DFT-PBE run on zinc-blende GaSb (F-43m), +3% uniaxial strain along [111], other dimensions held finished: strain energy per atom = 7.068 meV per atom, axial stress under uniaxial loading (tensile positive) = 2.640 GPa
DFT-r2SCAN run on InAl₃O₆ (R3) finished: electron effective mass m* = 0.39 m_0
PBE+D3(BJ) run on WMoS₃Se (P3m1), (0001) biaxial strain, ε∥ = -4.5%, ε⊥ = 0 finished: calculated band gap Eg = 0.75 eV
DFT-PBE run on Ti₃CN (R3̄) finished: atomic volume = 11.7 Å³ per atom